crystal	symmetry	system	functional	remark	result
WMoS2Se2	#160	-	MACE-MPA-0 (machine-learned potential)	doubtful: it includes the strain energy of another functional's geometry	formation enthalpy -0.69 eV per atom
TaZrN2	#187	-	PBE	-	DOS within ~0.2 eV of EF 0.494 states/eV per atom; ⟨vF⟩ 3.358 10⁵ m/s
Lu2CoIn3	#194	-	MACE-MPA-0 (machine-learned potential)	-	compression modulus 77 GPa
pyrite-type ZnSe2	-	-	PBE+D3(BJ)	-	Poisson's ratio (Voigt–Reuss–Hill average) 0.298; polycrystalline longitudinal sound velocity 4.252 km/s; transverse elastic wave velocity in the polycrystal 2.282 km/s; θD from elastic constants 277.6 K
HfZr3S8	P-4m2	at 1.5 GPa	HSE06@PBE	-	theoretical lowest direct bandgap 1.865 eV
MgB2Br8	#164	-	PBEsol+D3	doubtful	hole effective mass (harmonic mean over directions) 1.190 m_e
ordered Ge2.5Si0.5N4	#216	-	SevenNet-0+D3(BJ) (machine-learned potential)	without LO-TO splitting	highest optical phonon frequency at Γ 801 cm-1
Si2CGe	#156	[0001] axis strained uniaxially by -0.75%	PBE	-	cell length a 3.473 Å; unit-cell parameter c 23.58 Å; crystal density 3.796 g/cm3; average nearest-neighbor distance 2.064 Å; minimum distance from Si to its nearest neighbors 1.895 Å; largest Si–ligand distance in the first coordination shell 2.362 Å
GdOF	#166	-	SevenNet-l3i5 (machine-learned potential)	-	V/N 14.2 Å³ per atom
Sr2CP2Cl2	#12	-	PET-OMat-S+D3(BJ) (machine-learned potential)	-	compression modulus 33 GPa
Zn4SSe2Te	P3m1	-	PBE	-	C33 110.1 GPa; C44 21.57 GPa; Poisson's ratio (Voigt–Reuss–Hill average) 0.297; polycrystalline longitudinal sound velocity 4.236 km/s; transverse elastic wave velocity in the polycrystal 2.277 km/s; θD from elastic constants 262.1 K
LiPdAl2	Fm-3m	at 5 GPa	r2SCAN	-	DOS within ~0.2 eV of EF 0.209 states/eV per atom; ⟨vF⟩ 11.27 10⁵ m/s; isotropic shear modulus μ (Hill approximation) 70.69 GPa; Hill Young's modulus EH 180.8 GPa; C11 180.1 GPa; C12 114.6 GPa